Calculated properties

According to GGA-PBE, GaAl5AsP5 in Pmm2, No. 25 has a hole effective mass mh* harmonically averaged over directions of 0.333 m_e, a shear modulus (VRH average) of 46.56 GPa, a Young's modulus (Voigt–Reuss–Hill average) of 116.8 GPa, a maximum zone-centre vibrational frequency of the computational cell of 442.7 1/cm, a mixing energy relative to GaAl5As6 and GaAl5P6 in the Pmm2 structure of 5.299 meV per atom and a νH of 0.254. According to PW91, niobium phosphide in I4_1md, No. 109 (remark: doubtful: it includes the strain energy of another functional's geometry) has a heat of formation of -1.04 eV/atom. According to GGA-PBEsol, pyrochlore lanthanum hafnium oxide in Fd-3m, No. 227 (remark: doubtful: it includes the strain energy of another functional's geometry) has a heat of formation of -3.68 eV/atom. According to PET-OMat-S (machine-learned potential), a neutral sulfur-on-selenium antisite defect (site 3 of 4) in Mo4Se4TeS3 in Cm, No. 8 (24-atom supercell, referenced to the pure elements) (remark: doubtful: it includes the strain energy of another functional's geometry) has a formation enthalpy of -0.41 eV. At the GGA-PBEsol level, arsenic incorporated on the selenium sublattice in a sheet of ordered GeS1.5Se0.5 (1 out of 6) (remark: doubtful) shows a substitution energy of 1.00 eV. According to PBE+D3(BJ), a two-dimensional structure of MgBrI in P3m1, No. 156 (1 layer thick) has a theoretical smallest valence-to-conduction band gap at the same k-point of 3.571 eV. According to r2SCAN+D4, a neutral Cd vacancy in CdHgTe2 in P3m1 (36-atom cell, from the pure elements) (remark: doubtful: it includes the strain energy of another functional's geometry) has a formation enthalpy of 2.58 eV. At the HSE06@PBE level, the (110) surface of zinc-blende InP in F-43m (12.5 Å film) shows an electron affinity χ of 3.81 eV. As measured, the (110) surface of InP (F-43m) has an electron affinity of 4.38 eV (single crystal, (110) face, photoelectric threshold minus gap). At the PBE+D3 level, a two-dimensional structure of In2GaSe2S in Cm, No. 8 (1 layer thick) (remark: doubtful) shows an electron affinity χ of 4.23 eV. At the GGA-PBEsol level, ordered In0.5Ga0.5Sb in Cm, No. 8 (remark: doubtful: it includes the strain energy of another functional's geometry) shows a heat of formation of -0.09 eV/atom. At the GGA-PBEsol level, the (100) surface plane of GeSc2Se2Te2 in Imm2, No. 44 (14.0 Å thick film) shows an average nearest-neighbor distance ⟨dNN⟩ of 2.657 Å, a geometric slab thickness excluding atomic radii of 12.39 Å and a closest atom–atom distance of 2.545 Å. At the GGA-PBE level, the (11-20) surface plane of ordered AlP0.5As0.5 in P3m1, No. 156 (7.9 Å thick film) shows a surface energy of 0.69 J m⁻².